First-principles data

AlSb (F-43m), under uniaxial tension along [110], all other stress components relaxed
functional: r2SCAN meta-GGA
d(Al–Sb) of the most stretched bond at tensile strain ε = 12.5%: 2.801 Å
d(Al–Sb) of the most stretched bond at tensile strain ε = 15%: 2.831 Å
d(Al–Sb) of the most stretched bond at tensile strain ε = 17.5%: 2.861 Å
d(Al–Sb) of the most stretched bond at tensile strain ε = 20%: 2.892 Å
d(Al–Sb) of the most stretched bond at tensile strain ε = 22.5%: 2.918 Å
d(Al–Sb) of the most stretched bond at tensile strain ε = 25%: 2.941 Å